SnRhNb half-Heusler
functional: DFT-HSE06
calculated band gap: 1.31 eV

CoLi₂N [P2₁/c, #14]
functional: DFT-HSE06
calculated band gap: 0.14 eV

MgHf(BO3)2 [R-3]
functional: GW (G0W0@r²SCAN)
calculated band gap: 8.05 eV

Ba₈Ta₁₆O₈₇P₁₆Te [R3, #146]
functional: DFT-HSE06
calculated band gap: 2.96 eV